Simulation summary

[r2SCAN meta-GGA] lutetium chromium oxide Lu2CrO6 (I-42m), +1.5% shear strain between [110] and [001]: ε_s = 12.3
[r2SCAN meta-GGA] aluminum indium sulfide Al3InS6 (R3), on the lattice of Sc3InS6: ε_s = 38.1
[r²SCAN+D3(BJ)] cesium rubidium telluride Cs3RbTe2 (P-4m2), +0.75% biaxial strain in the (001) plane: ε_s = 5.7
[r2SCAN meta-GGA] barium zinc oxide Ba3ZnO4 (R-3c): ε_s = 22.9
[GGA-PBEsol] K2BrCl (P-6m2): ε_s = 4.2
[GGA-PBEsol] SrNiTeO6 (P312), +3.6% biaxial strain in the (0001) plane (remark: doubtful): ε_s = 11.8
[GGA-PBEsol] lanthanum copper tin sulfide LaCuSnS3 (P2_1/m), -1% biaxial strain in the (001) plane: ε_s = 26.2
[GGA-PBEsol] CdGa4P4Se (R3m) (remark: doubtful): ε_s = 12.8
[GGA-PBEsol] Cs2Ag2Cd2Te3Se (C2) (remark: doubtful): ε_s = 13.8
[GGA-PBEsol] cesium thallium fluoride Cs3TlF4 (R3m): ε_s = 8.9
[GGA-PBEsol] Be2Zn3S4Se (I-4m2): ε_s = 8.5
[GGA-PBEsol] layered hexagonal MgMoN2, +1.5% biaxial strain in the (10-10) plane: ε_s = 16.1